According to HSE06 ΔSCF on r2SCAN+rVV10 geometries, an F atom (bonded to Ta; F-Ta 1.85 Å) of intact adsorbed TaF5 on (OH + H)/Si(100)-(2×1) (one pair per dimer, all OH on one side of the row) (coverage 0.85 × 10¹⁴ cm⁻²) (remark: its lab check passed, but had no case like this; the surface is metastable, as it has a lower form; less sure, as electrons probably drifted into a level that the hole pulls down) has an EB(F 1s) (adsorbate-free surface E_vac = 0, calibrated to one experimental line) of 690.87 eV.
At the HSE06 ΔSCF on r2SCAN+rVV10 geometries level, a surface F atom (bonded to Hf; 0.5 Å below the adsorbate-free surface's top heavy atom) beside intact adsorbed XeF2 on fluorinated monoclinic HfO₂(1̄11) with a surface F density of 18.3 × 10¹⁴ cm⁻² (coverage 0.76 × 10¹⁴ cm⁻²) (remark: its lab check passed, but had no case like this; the surface is metastable, as it has a lower form; a bond of the surface opens) shows an EB(F 1s) (adsorbate-free surface E_vac = 0, calibrated to one experimental line) of 691.15 eV.
According to r2SCAN ΔSCF on r2SCAN+rVV10 geometries, an F atom (bonded to C; 2.3 Å above the adsorbate-free surface's top heavy atom; one of 3 alike) of intact adsorbed hexafluoroacetylacetone (enol) on clean GaAs(110) (coverage 0.74 × 10¹⁴ cm⁻²) (remark: its lab check passed, but had no case like this) has an EB(F 1s) (adsorbate-free surface E_vac = 0, calibrated to one experimental line) of 692.67 eV.
At the r2SCAN ΔSCF on r2SCAN+rVV10 geometries level, an F atom (in F5W; bonded to W; F-W 1.90 Å; one of 2 alike) of the adsorbed product of the step O-H* + WF6 → O-WF5* + HF on hydroxylated h-La₂O₃(0001) with 10.0 OH nm⁻² (coverage 0.83 × 10¹⁴ cm⁻²) (remark: its lab check passed, but had no case like this; one of several forms of this termination; the surface is metastable, as it has a lower form; the product may have lower forms; a little less sure, as it converged slowly) shows an EB(F 1s) (adsorbate-free surface E_vac = 0, calibrated to one experimental line) of 687.77 eV.